According to PBEsol, W (wolfram) has a D(E) averaged from about 0.2 eV below to about 0.2 eV above E_F of 0.449 states/eV per atom, an average Fermi velocity of 8.228 10⁵ m/s, a Hill-averaged shear modulus G_H of 157.8 GPa, a Hill Young's modulus E_H of 407.5 GPa, a C11 of 545.7 GPa and a C12 of 214.9 GPa. In the lab, W (Im-3m) shows a shear modulus of 150 GPa (approximate), a Young's modulus of 410 GPa (bcc, 293 K), a C11 of 501 GPa (cubic, single crystal, 293 K) and a C12 of 198 GPa (bcc).
According to PBEsol, PbSi5 [P3m1, No. 156] has a D(E) averaged from about 0.2 eV below to about 0.2 eV above E_F of 0.161 states/eV per atom, a Hill-averaged shear modulus G_H of 36.40 GPa, a Hill Young's modulus E_H of 93.18 GPa, a C11 of 119.6 GPa, a C12 of 50.51 GPa and a C13 of 38.64 GPa.
According to r²SCAN, TiTa [Cmmm, No. 65] has a D(E) averaged from about 0.2 eV below to about 0.2 eV above E_F of 1.676 states/eV per atom and an average Fermi velocity of 3.567 10⁵ m/s.
According to PBEsol, SiSn [Fm-3m, No. 225] has a D(E) averaged from about 0.2 eV below to about 0.2 eV above E_F of 0.542 states/eV per atom and an average Fermi velocity of 12.83 10⁵ m/s.